| Compound | Symmetry | System | Functional | Remark | Result |
|---|---|---|---|---|---|
| an extra Cu atom in organosilicate glass (SiCOH) with one methyl group to three Si | - | charge -1, Fermi level at mid-gap, mean over cells' lowest sites | r2SCAN+rVV10 on r2SCAN geometries | not checked against measurements; the glass is a bond-switching model | formation energy in the Cu-rich limit (bulk Cu reference) 4.39 eV; solution energy referenced to the isolated Cu atom 0.26 eV |
| amorphous InGaZnO4 | - | one He atom, at one cell's lowest site, centred 2.27 Å from the nearest atom of the undisturbed glass, closest contact He to Ga 2.31 Å | r2SCAN on r2SCAN+rVV10 geometries | not checked against measurements; a learned potential made the glass | dissolution energy (referenced to the free gas, negative if favorable) 0.26 eV |
| borophosphosilicate glass with three B and two P to 14 Si (modelled as Si28B6P4O75) | - | one NO molecule, at one cell's lowest site, centred 2.76 Å from the nearest atom of the undisturbed glass, closest contact N to O 2.68 Å | r2SCAN+rVV10 | not checked against measurements; the glass is a bond-switching model; the search can miss sites where the gas takes an electron or reacts | dissolution energy (referenced to the free gas, negative if favorable) -0.34 eV; zero-point vibrational energy (ZPVE) correction to the solution energy 0.03 eV |
| a-C:H with 36 at.% H (modeled as C96H54) | - | one Cl2 molecule, guest in the most stable position of one cell, its centre 2.29 Å from the nearest atom of the empty glass, nearest guest–host pair Cl–H at 2.06 Å | rev-vdW-DF2 on r2SCAN+rVV10 geometries | not checked against measurements; the glass is a bond-switching model; for the intact gas, which may also react with the glass | dissolution energy (referenced to the free gas, negative if favorable) 0.73 eV |
| RuAl | Pm-3m | Mg on Ru's site | optB86b-vdW on r2SCAN geometries | not checked against measurements | defect formation energy of dissolved Mg, chemical potentials fixed by bulk Mg and bulk Ru 0.78 eV |
| organosilicate glass (SiCOH) with CH3/Si = 2/3 (Si27C18O45H54 model) | - | one H2O molecule, guest in the most stable position of one cell, its centre 2.23 Å from the nearest atom of the empty glass, nearest guest–host pair H–O at 1.88 Å | PBE0-D3(BJ) on r2SCAN+rVV10 geometries | not checked against measurements; the glass is a bond-switching model | dissolution energy (referenced to the free gas, negative if favorable) -0.44 eV |
| amorphous Ta3N5 | - | one H2O molecule, at one cell's lowest site, centred 2.05 Å from the nearest atom of the undisturbed glass, closest contact H to N 1.62 Å | r2SCAN+rVV10 | not checked against measurements; a learned potential made the glass; bonds of the glass change; for the intact gas, which may also react with the glass | dissolution energy (referenced to the free gas, negative if favorable) -0.66 eV; zero-point vibrational energy (ZPVE) correction to the solution energy 0.08 eV |
| Co_i in amorphous Al2O3 | - | defect charge -1, EF at mid-gap, mean over cells (lowest-energy site in each) | PBEsol on r2SCAN geometries | not checked against measurements; a learned potential made the glass; the glass settled further in some cells | formation energy in the Co-rich limit (bulk Co reference) 4.75 eV; solution energy referenced to the isolated Co atom -1.07 eV |
| Rh | Fm-3m | Br bound to a monovacancy, Br coordination: 12 Rh, incl. E_f(vacancy), Br source: HBr, H2 released | r2SCAN | not checked against measurements | energy of solution ΔE_sol (ZPE not included) 3.43 eV; solution energy E_sol including zero-point energy 3.41 eV |
| an extra Ru atom in borophosphosilicate glass with three B and two P to 14 Si | - | charge +3, Fermi level at mid-gap, mean over cells' lowest sites | r2SCAN | not checked against measurements; the glass is a bond-switching model | formation energy in the Ru-rich limit (bulk Ru reference) 9.10 eV; solution energy referenced to the isolated Ru atom 2.83 eV |
| hybrid organosilica glass (SiCOH) with CH2 substituted for one in four bridging oxygens (simulation cell Si32C16O48H32) | - | one HF molecule, guest in the most stable position of one cell, its centre 2.38 Å from the nearest atom of the empty glass, nearest guest–host pair H–O at 1.61 Å | rev-vdW-DF2 on r2SCAN+rVV10 geometries | not checked against measurements; the glass is a bond-switching model | dissolution energy (referenced to the free gas, negative if favorable) -0.47 eV |
| an extra Mg atom in amorphous SiO2 of ordinary density, built by bond switching | - | charge +2, Fermi level at mid-gap, mean over cells' lowest sites | r2SCAN | not checked against measurements; the glass is a bond-switching model | formation energy in the Mg-rich limit (bulk Mg reference) -0.05 eV; solution energy referenced to the isolated Mg atom -1.76 eV |
| Ti5Si3 | P6_3/mcm | Ru-for-Si substitution (Ru_Si) | r2SCAN | not checked against measurements | defect formation energy of dissolved Ru, chemical potentials fixed by bulk Ru and bulk Si 1.80 eV |
| Ta2N | P-31m | Ru-for-N substitution (Ru_N), energetically preferred site among the inequivalent ones | r2SCAN | not checked against measurements | solution energy of Ru relative to bulk Ru and N2 7.42 eV |
| Ni2Si | Pnma | fluorine trapped by the nickel vacancy, the lowest of the inequivalent Ni sites, F next to 1 Si, including the vacancy's formation, F taken from HF with release of H2, removed Ni referred to the pure element | r2SCAN | not checked against measurements | energy of solution ΔE_sol (ZPE not included) 3.11 eV; solution energy E_sol including zero-point energy 3.05 eV |
| W | Im-3m | I interstitial (I_i), preferred site, I with 9 neighboring W, host W displaced from regular lattice positions, I referenced to gas-phase I2 | RPBE on rescaled r2SCAN geometries | not checked against measurements; the small cell strains the interstitial, raising its energy | energy of solution ΔE_sol (ZPE not included) 14.11 eV; heat of solution with the ZPE correction calculated in r2SCAN 14.15 eV |